{"compound": "tetragonal inverse Heusler Mn₂RhSn (112) surface", "method": "DFT (r2SCAN)", "work function [eV]": 4.37}
{"compound": "Cd₄OS₃ (110) surface", "space_group": "No. 31", "method": "r2SCAN+rVV10", "surface energy [J/m2]": 0.58}
{"compound": "AgCu2SbS4", "space_group": "I-42m", "method": "DFT (r2SCAN)", "shear modulus [GPa]": 22, "Young's modulus [GPa]": 59}
{"compound": "In₂Te", "space_group": "No. 164", "method": "derived from the RPA on the volume (on r2SCAN's orbitals)", "density by the RPA [g/cm³]": 6.45, "lab value": "In2Te (phase not stated): density = 6.47 g/cm³"}
{"compound": "KYTe2", "space_group": "R-3m", "method": "hybrid DFT (HSE06)", "theoretical band gap [eV]": 1.97}
{"compound": "P2TeS2", "space_group": "C2/m", "method": "hybrid DFT (HSE06)", "theoretical band gap [eV]": 1.18}
{"compound": "SmCrTeO₆", "space_group": "No. 163", "method": "hybrid DFT (HSE06)", "Young's modulus in HSE06 [GPa]": 198, "shear modulus in HSE06 [GPa]": 77, "bulk modulus [GPa]": 159.7}
{"compound": "NbNiH₃", "space_group": "No. 63", "method": "DFT (r2SCAN)", "net moment [μB/atom]": 0.00}
{"compound": "gittinsite (CaZrSi₂O₇)", "system": "(001) surface plane", "method": "DFT (r2SCAN)", "surface energy [J/m2]": 1.85}
{"compound": "Bi₂Ge₃Se₆", "space_group": "No. 166", "method": "hybrid DFT (HSE06)", "theoretical least direct gap [eV]": 0.65, "theoretical band gap with spin-orbit coupling [eV]": 0.26}
{"compound": "LaPt₂", "space_group": "No. 65", "method": "DFT (r2SCAN)", "density [g/cm³]": 12.77, "energy above competing phases [meV/atom]": 69, "cohesive energy [eV/atom]": 6.20, "states at Fermi level [per eV per atom]": 0.67}
{"compound": "double perovskite Ba2YBiO6", "space_group": "Fm-3m", "method": "DFT (r2SCAN)", "energy of formation [eV/atom]": -2.67}